Simulation summary

| Crystal | Case | Method | Remark | Result |
|---|---|---|---|---|
| CH2CCHC(ads) → CH2C(ads) + CHC(ads) on C-covered Ir(111), initial C coverage 3.9 atoms nm⁻² | slab cell with a surface area of 1.03 nm² | harmonic transition-state theory on rev-vdW-DF2 | this method missed its lab check on clean surfaces' barriers; the layer rearranges into a higher form than its reference, and a lower one may exist; the search may have missed a lower arrangement of the layer | log10(kf/s⁻¹) at 200 °C -2.9; log10(kf/s⁻¹) at 300 °C 0.0; log10(kf/s⁻¹) at 400 °C 2.1; common logarithm of the rate constant of the back reaction in s⁻¹ per site, at 300 °C and unit coverages 4.1 |
| reaction Rh(cod)(Cp)* → Rh(cod)* + (Cp)* on Rh(211) precovered with 7.3 CO per nm² | 1.78 nm² cell, cod: 1,5-cyclooctadiene | harmonic transition-state theory on optB88-vdW//rev-vdW-DF2 | the same calculation in rev-vdW-DF2 missed its lab check on clean surfaces' barriers; an adsorbate's ring lies on the surface, and has nearly left its metal; may be too fast, as any rise to the separated fragments isn't counted | log10(kf/s⁻¹) at 200 °C 9.8; log10(kf/s⁻¹) at 300 °C 10.3; log10(kf/s⁻¹) at 400 °C 10.6 |
| SiH3Cl* → SiH3* + Cl* on tetragonal MoSi2(112), Si-terminated, 2.4 (CH3)3CN nm⁻² precoverage | slab cell with a surface area of 1.65 nm² | harmonic transition-state theory on optB88-vdW//rev-vdW-DF2 | the same calculation in rev-vdW-DF2 missed its lab check on clean surfaces' barriers; the barrier may be too low, as DFT didn't follow the whole path | log10(kf/s⁻¹) at 200 °C -1.0; log10(kf/s⁻¹) at 300 °C 1.4; log10(kf/s⁻¹) at 400 °C 3.1; common logarithm of the rate constant of the back reaction in s⁻¹ per site, at 300 °C and unit coverages -4.0; log10 of the probability of reaction per impinging gas molecule at 300 °C, provided the layer does not block it -10.0 |
| reaction AlCpI2* → AlCpI* + I* on Al-terminated Ni2Al3(10-11) | - | harmonic transition-state theory on RPBE//rev-vdW-DF2 | an adsorbate's ring lies on the surface, and has nearly left its metal | log10(kf/s⁻¹) at 200 °C 11.9; log10(kf/s⁻¹) at 300 °C 12.1; log10(kf/s⁻¹) at 400 °C 12.2 |
| the reaction WOCl4* → WOCl3* + Cl* on Si-terminated tetragonal WSi2(112) precovered with 12.1 O per nm² | 1.24 nm² cell | harmonic transition-state theory on optB88-vdW//rev-vdW-DF2 | the same calculation in rev-vdW-DF2 missed its lab check on clean surfaces' barriers; the surface itself rearranges; it may split as it lands; the barrier may be far too high, as the path may not begin at the reactant's lowest pose; the layer rearranges into a higher form than its reference, and a lower one may exist; may include a further rebuilding of the surface; a lower path, on which other bonds change too, may exist | log10(kf/s⁻¹) at 200 °C -6.8; log10(kf/s⁻¹) at 300 °C -3.6; log10(kf/s⁻¹) at 400 °C -1.3 |
| splitting of SiH3SiH2SiH2* into SiH3SiH2* and SiH2* on the scandium/silicon-terminated (010) face of ScSi (c the shortest axis, b the longest) | - | harmonic transition-state theory on optB88-vdW//rev-vdW-DF2 | the same calculation in rev-vdW-DF2 missed its lab check on barriers; an adsorbate has partly split | log10(kf/s⁻¹) at 200 °C 6.5; log10(kf/s⁻¹) at 300 °C 7.7; log10(kf/s⁻¹) at 400 °C 8.5 |
| decomposition of surface-bound HCOOH to surface-bound HCOO and H on Ru(10-15) with 8.9 coadsorbed CO per nm² | slab cell with a surface area of 1.35 nm² | harmonic transition-state theory on r2SCAN+rVV10//rev-vdW-DF2 | the same calculation in rev-vdW-DF2 missed its lab check on clean surfaces' barriers; the layer rearranges into a higher form than its reference, and a lower one may exist; the search may have missed a lower arrangement of the layer | log10(kf/s⁻¹) at 200 °C 8.2; log10(kf/s⁻¹) at 300 °C 8.9; log10(kf/s⁻¹) at 400 °C 9.5 |
| reaction Co(iPr-dad)2* → Co(CH3CH(CH3)NCHCNCH(CH3)CH3)(iPr-dad)* + H* on Co/Si-terminated CoSi(100) precovered with 14.1 Si per nm² | 1.56 nm² cell, iPr-dad: 1,4-diisopropyl-1,4-diazabutadiene | harmonic transition-state theory on rev-vdW-DF2 | this method missed its lab check on clean surfaces' barriers; the surface itself rearranges; may be too fast, as any rise to the separated fragments isn't counted | log10(kf/s⁻¹) at 200 °C 3.8; log10(kf/s⁻¹) at 300 °C 5.5; log10(kf/s⁻¹) at 400 °C 6.7; log10 of the reactive uptake coefficient per gas-surface collision at T = 300 °C -1.0 |